DFT-PBEsol run on AlCu (R3̄m, no. 166), (101̄0) slab, 4.0 Å thick finished: electronic density of states near the Fermi level (within about 0.2 eV) = 0.475 states/eV per atom